DFT results

- interstitial H at the coincidence interface of C54 TiSi2(001) with N-terminated wurtzite AlN(000-1), lowest-energy site, 1 solute per 0.79 nm² of interface area, 4:9 surface unit-cell matching, 0.1° relative rotation, AlN strains 2.5% and 1.9%, a ≤ b ≤ c axis order: DFT (r2SCAN) (remark: an idealized interface, with no sites tried inside the AlN) shortest H–Ti interatomic distance involving the solute 1.90 angstrom, shortest H–Si interatomic distance involving the solute 2.04 angstrom, H solute charge from Bader analysis -0.62 e, Voronoi polyhedral volume of the H solute atom 10.2 Å3